DFT results

At the GGA-PBEsol level, InGa₄P₅ (#119) (in the unit cell of InGa₄As₅) shows a theoretical min. direct gap of 0.564 eV. According to GGA-PBEsol, Mg₂Sn₂P₃As (#5) ((001) in-plane biaxial strain of +0.75%) (remark: without LO-TO splitting) has a highest-frequency Γ mode without LO–TO splitting of 349 cm-1. According to r²SCAN, LaSnN (#129) has a volumetric mass density of 5.811 g/cc, an avg. NN distance r_NN of 2.619 angstrom, a cell length a of 4.192 angstrom, a c-axis length of 8.832 angstrom and an average of the 4 shortest interatomic distances from the N site of 2.371 angstrom. At the GGA-PBEsol level, Mg₃Zn₃SeTe₅ (#156) (remark: without LO-TO splitting) shows a highest-frequency Γ mode without LO–TO splitting of 314 cm-1.